Simulation summary

CrMo$_{2}$O$_{6}$ (chromium molybdenum oxide) (No. 58) by r2SCAN+U → volume 11 Å³/atom